{"compound": "product complex of the gas-phase ligand exchange Ti(N(CH3)2)4 + Si2H6 → TiH(N(CH3)2)3 + CH3N(CH3)SiH2SiH3", "system": "singlet spin state", "method": "PW6B95-D3(BJ)//ωB97X-D3(BJ)", "remark": "not checked against measurements", "enthalpy at 298 K relative to the separated reactants [kJ/mol]": 15.2}
{"compound": "amorphous indium gallium zinc oxide (In:Ga:Zn = 1:1:4 in atomic ratio) with interstitial fluorine", "system": "q = -1, fluoride, d(F–Zn) = 1.96 Å, 2.03 Å", "method": "r2SCAN", "remark": "a learned potential made the glass", "highest harmonic wavenumber of the defect's atoms, with the host held [cm-1]": 345, "Bader charge of that F [e]": -0.79}
{"compound": "aqueous [Sn(OH)(H2O)5]³⁺", "system": "octahedral, singlet", "method": "ωB97M-V/SMD//B3LYP-D4 with no outer waters", "Wiberg bond order from Sn to hydroxide": 0.76, "lowest Wiberg bond order from Sn to water": 0.40, "highest Wiberg bond order from Sn to water": 0.41}
{"compound": "corundum (alumina)", "system": "V_O–V_O complex, charge +1, spin 1/2, about Ci symmetry, nucleus: Al with 5 O at 1.80 to 1.97 Å, 2.92 Å from the atom with the most spin, mean of 2 alike", "method": "r2SCAN on HSE06 geometries", "remark": "the isotropic part lacks core polarization", "isotropic ²⁷Al hyperfine coupling a [MHz]": 27.9, "axial ²⁷Al hyperfine coupling b (A∥ = a + 2b) [MHz]": 4.89}
{"compound": "Si at the Σ7 symmetric tilt GB with (321) boundary plane and [1̄11] rotation axis in fcc Rh", "system": "Γ = 1/0.81 atoms/nm²", "method": "RPBE", "remark": "only its sign in r2SCAN was checked against measurements", "Rice-Wang change in the work of separation per solute atom (negative if embrittling) (solute at its most stable site on either fracture surface) [eV]": -0.18}
{"compound": "Mo(110), with half a layer of O in threefold hollows (2×1)", "system": "N atom (bonded to 2 C and Si, and to Mo of the surface; one of 2 alike) of intact adsorbed SiMe2(NMe2)2, coverage 0.89 per nm²", "method": "PBEsol ΔSCF on r2SCAN+rVV10 geometries", "remark": "not checked against measurements", "core-level N 1s binding-energy shift (relative to N bonded to 2 C and Si in gaseous SiMe2(NMe2)2, after adding the adsorbate-free surface's work function) [eV]": 0.12}
{"compound": "SiO₂/Si(001)", "system": "added Cl atom (bonded to 1 Si at 2.02 Å; 4.0 Å into the amorphous SiO2 from the interface) at an O dangling bond (backed by one Si) with Cl in place of the O (charge 0; 4.0 Å into the amorphous SiO2 from the interface) in a stack", "method": "PBEsol ΔSCF on HSE06 geometries", "remark": "atoms' shifts narrowly missed their lab check; one small model of the interface", "core-level Cl 2p3/2 binding energy (from the valence band maximum of Si, calibrated to one measured line) [eV]": 199.97}
{"compound": "wurtzite Al0.75Sc0.25N with Ge on 18.8% of the cation sites and compensating vacancies on 6.25% of the cation sites", "system": "stress-free, one quasi-random Al24Sc12Ge9N48 cell", "method": "r2SCAN+rVV10", "effective coordination number of N": 3.5, "mean bond length of N [Å]": 1.918}
{"compound": "bilayer of GaSe-type Ga2SSe (Se-Ga-Ga-S from the bottom) on H-MoTe2 in AbA BccB stacking", "system": "anion positions in capital letters, lowest plane first, strained to remove the lattice mismatch", "method": "optB86b-vdW", "remark": "not checked against measurements; sensitive to the choice of valence shells", "interlayer spacing between the facing atomic planes [Å]": 3.329}
{"compound": "Bi2Te3-type In2Te3", "space_group": "R-3m", "system": "r2SCAN structure", "method": "r2SCAN with spin–orbit coupling + Boltzmann transport with a constant relaxation time", "remark": "the same calculation in r2SCAN missed its lab check on Hall coefficients for a constant mean free path; without dispersion, so weakly bound layers or chains may lie too far apart; so anisotropic that a polycrystal's value can lie far from the mean", "ordinary weak-field Hall coefficient at 295 K (negative if electron-like) (field along a) [×10⁻¹⁰ m³/C]": -44.7, "ordinary weak-field Hall coefficient at 295 K (negative if electron-like) (field along c) [×10⁻¹⁰ m³/C]": -50.9, "ordinary weak-field Hall coefficient at 295 K (negative if electron-like) (averaged over directions) [×10⁻¹⁰ m³/C]": -46.7}
{"compound": "hydroxylated (0001) face of La₂O₃ in the hexagonal phase with an areal density of 10.0 OH per nm²", "system": "band of the O-H stretch of OH bonded to three La (8 modes per cell), 1.2 nm² surface cell", "method": "PBEsol", "remark": "not checked against measurements; one of several forms of this termination; rough, from few k-points", "infrared intensity (per cell, summed over both in-plane directions) [km/mol]": 470}
{"compound": "Σ25 (534)[11-2] symmetric tilt grain boundary in diamond-cubic Si", "method": "HSE06", "remark": "not checked against measurements", "work of separation [J/m²]": 2.50}
{"compound": "the reaction 1/2 [RuCl2(CO)3]2(g) + H2(g) → Ru(s) + 3 CO(g) + 2 HCl(g)", "method": "r2SCAN+rVV10//rev-vdW-DF2", "remark": "this method missed its lab check, putting depositions too far uphill", "electronic reaction energy [eV]": 3.48, "reaction free energy with each gas at 1 bar (200 °C) [eV]": 0.79, "reaction free energy with each gas at 1 bar (300 °C) [eV]": 0.28, "reaction free energy with each gas at 1 bar (400 °C) [eV]": -0.23}
{"compound": "InGaZnO₄ in a low-density amorphous state at 5.24 g/cm³", "system": "Zn atom (bonded to 4 O at 1.91 to 2.22 Å), pristine, quenched model 3", "method": "LAK on r2SCAN geometries", "remark": "such values missed their lab check; a learned potential made the glass; the sign means little, as η is near 1", "quadrupole coupling C_Q of ⁶⁷Zn [MHz]": 31.9}
{"compound": "gas-phase dissociation ZnH(vinyl) → Zn(vinyl) + H", "method": "CCSD(T)//ωB97X-D3(BJ)", "remark": "not checked against measurements", "bond dissociation energy at 0 K [eV]": 3.43}
{"compound": "TiI₄/W(110), clean surface", "system": "non-dissociative adsorption, θ = 0.88 nm⁻²", "method": "r2SCAN+rVV10", "remark": "this method missed its lab check; partly dissociated, with a bond stretched by over 18%; at best metastable, as a reacted form is lower in r2SCAN+rVV10", "adsorption energy (negative if bound) [eV]": -6.07}